{"formula": "Sn2Al4FeSc2", "sg": "I4/mmm, No. 139", "xc": "DFT (PBEsol)", "remark": "without LO-TO splitting", "top optical phonon [cm-1]": 405}
{"formula": "In8CoLa2", "sg": "P4/mmm, No. 123", "xc": "hybrid DFT (HSE06)", "remark": "without LO-TO splitting", "top optical phonon [cm-1]": 175}
{"formula": "SnMoS4", "sg": "Cm", "xc": "r2SCAN+rVV10", "remark": "without LO-TO splitting", "top optical phonon [cm-1]": 434}
{"formula": "BiIn5Ag2Ni2", "sg": "P3m1, No. 156", "xc": "SevenNet-0 (machine-learned potential)", "remark": "without LO-TO splitting", "top optical phonon [cm-1]": 169}
{"formula": "SnAl4SiTe2", "sg": "I-4, No. 82", "xc": "PET-OMat-S (machine-learned potential)", "remark": "without LO-TO splitting", "top optical phonon [cm-1]": 416}
{"formula": "Ni2FeS4", "sg": "C2/m, No. 12", "xc": "SevenNet-l3i5 (machine-learned potential)", "remark": "without LO-TO splitting", "top optical phonon [cm-1]": 356}
{"formula": "ordered ZnS0.25Te0.75", "sg": "P3m1, No. 156", "xc": "PET-OMat-S (machine-learned potential)", "remark": "without LO-TO splitting", "top optical phonon [cm-1]": 284}
{"formula": "Al5CuAgNi", "sg": "P3m1, No. 156", "xc": "MACE-MPA-0 (machine-learned potential)", "remark": "without LO-TO splitting", "top optical phonon [cm-1]": 315}
{"formula": "C7H4Br2S", "sg": "P21/m", "xc": "SevenNet-0+D3(BJ) (machine-learned potential)", "remark": "doubtful: it relaxed to a cell whose proportions differ from the given one's by over 8%; without LO-TO splitting", "top optical phonon [cm-1]": 3176}
{"formula": "Hg2Ba2AsSbF2", "sg": "P4mm, No. 99", "xc": "DFT (PBEsol)", "remark": "without LO-TO splitting", "top optical phonon [cm-1]": 225}
{"formula": "monoclinic benzene (C6H6)", "case": "at 0.5 GPa", "xc": "r2SCAN+D3(BJ)", "remark": "without LO-TO splitting", "top optical phonon [cm-1]": 3200}
{"formula": "Pd5TaSi", "sg": "P4/mmm, No. 123", "xc": "DFT (PBEsol)", "remark": "without LO-TO splitting", "top optical phonon [cm-1]": 357}